Calculated properties

Crystal, Symmetry, Functional, Remark, ΔE_mix vs. P4mm RbKNa2Se2 and P4mm RbKNa2S2 [meV/atom]
tetragonal Rb2K2Na4SeS3, "I4mm, tetragonal", HSE06 hybrid DFT, doubtful: it includes the strain energy of another functional's geometry, 3.816